Calculated properties

| crystal | space group | functional | result |
|---|---|---|---|
| Ba5Mg18Si13 | P-62m | DFT-r2SCAN | states at the Fermi level per eV per atom of its element (Ba 5d) 0.27; states at the Fermi level per eV per atom of its element (Si 3p) 0.081 |
| Nb2Ru5SiB2 | P4/mbm | DFT-r2SCAN | states at the Fermi level per eV per atom of its element (Nb 4d) 0.60; states at the Fermi level per eV per atom of its element (Ru 4d) 0.30; states at the Fermi level per eV per atom of its element (Si 3p) 0.059; states at the Fermi level per eV per atom of its element (B 2p) 0.078 |
| VW4Mo | P-3m1 | DFT-r2SCAN | states at the Fermi level per eV per atom of its element (V 3d) 0.47; states at the Fermi level per eV per atom of its element (W 5d) 0.26; states at the Fermi level per eV per atom of its element (Mo 4d) 0.29 |
| HfAg2 | I4/mmm | DFT-r2SCAN | states at the Fermi level per eV per atom of its element (Hf 5d) 0.65; states at the Fermi level per eV per atom of its element (Ag 4d) 0.036 |
| Y4AlTeSe2 | P2/m | r²SCAN+rVV10 | states at the Fermi level per eV per atom of its element (Y 4d) 0.57; states at the Fermi level per eV per atom of its element (Al 3p) 0.36; states at the Fermi level per eV per atom of its element (Te 5s) 0.005; states at the Fermi level per eV per atom of its element (Te 5p) 0.079; states at the Fermi level per eV per atom of its element (Se 4p) 0.065 |
| NbCoIrZn | F-43m | DFT-r2SCAN | states at the Fermi level per eV per atom of its element (Nb 4d) 0.49; states at the Fermi level per eV per atom of its element (Co 3d) 0.31; states at the Fermi level per eV per atom of its element (Ir 5d) 0.24; states at the Fermi level per eV per atom of its element (Zn 3d) 0.009 |
| Sc2PtZn2 | Cmmm | DFT-r2SCAN | states at the Fermi level per eV per atom of its element (Sc 3d) 0.74; states at the Fermi level per eV per atom of its element (Pt 5d) 0.26; states at the Fermi level per eV per atom of its element (Zn 3d) 0.011 |
| CrTa2Se6 | C2/m | r²SCAN+rVV10 | states at the Fermi level per eV per atom of its element (Cr 3d) 0.19; states at the Fermi level per eV per atom of its element (Ta 5d) 0.72; states at the Fermi level per eV per atom of its element (Se 4p) 0.11 |
| Na2MnOsO6 | I4/m | r²SCAN+U | states at the Fermi level per eV per atom of its element (Mn 3d) 0.17; states at the Fermi level per eV per atom of its element (Os 5d) 1.06; states at the Fermi level per eV per atom of its element (O 2p) 0.19 |
| Ca2NiAl4Ge2 | I4/mmm | DFT-r2SCAN | states at the Fermi level per eV per atom of its element (Ca 3d) 0.47; states at the Fermi level per eV per atom of its element (Ni 3d) 0.19; states at the Fermi level per eV per atom of its element (Al 3p) 0.11; states at the Fermi level per eV per atom of its element (Ge 4s) 0.019; states at the Fermi level per eV per atom of its element (Ge 4p) 0.27 |
| Nb2Rh3Ir3 | Pmmm | DFT-r2SCAN | states at the Fermi level per eV per atom of its element (Nb 4d) 0.20; states at the Fermi level per eV per atom of its element (Rh 4d) 0.39; states at the Fermi level per eV per atom of its element (Ir 5d) 0.40 |
| Ti5MoRh4 | P4/mmm | DFT-r2SCAN | states at the Fermi level per eV per atom of its element (Ti 3d) 0.85; states at the Fermi level per eV per atom of its element (Mo 4d) 0.79; states at the Fermi level per eV per atom of its element (Rh 4d) 0.57 |